compound, symmetry, system, functional, remark, result
molybdenum phosphide (MoP), "P3m1, #156", "Au at the Mo position, 1/18 substitution", r2SCAN+SOC, -, density of states within about 0.4 eV of the Fermi level 0.361 states/eV per atom
L12 Pt3Ag, Pm-3m, -, PBEsol+U+SOC, -, density of states within about 0.4 eV of the Fermi level 0.908 states/eV per atom
Sc2HfRu3, P-3m1, -, r2SCAN, -, density of states within about 0.4 eV of the Fermi level 0.618 states/eV per atom
TiMoS2Te2, "P-6m2, #187", -, r2SCAN+rVV10, -, density of states within about 0.4 eV of the Fermi level 0.602 states/eV per atom; spin polarisation near the Fermi level 8.56 %; largest spin moment on one atom 0.115 μB
Ti2IrRhNi2Al2, "P-4m2, #115", "neutral Al vacancy, cell size N_atoms = 32", HSE06, -, density of states within about 0.4 eV of the Fermi level 0.531 states/eV per atom
americium antimonide (AmSb), "R-3m, #166", "Ga at the Sb position, 1/14 substitution", PBEsol+SOC, doubtful, density of states within about 0.4 eV of the Fermi level 2.039 states/eV per atom
Ta2N, P-31m, -, AM05, -, density of states within about 0.4 eV of the Fermi level 0.381 states/eV per atom
Mo3Pd2N, "P4_132, #213", -, HSE06, -, density of states within about 0.4 eV of the Fermi level 0.384 states/eV per atom